Calculated properties

[r2SCAN+rVV10] iPrOH adsorbed on bare θ-TaN(0001), ending in Ta, molecular adsorption, coverage 1.12 nm⁻² (remark: the surface is metastable, as it has a lower form; at best metastable, as a reacted form is lower in r2SCAN+rVV10): d_min(O_ads-Ta_surf) = 2.17 Å, largest Δd(C-O) on adsorption = 0.041 Å, largest change in carbon-carbon bond length on adsorption = -0.010 Å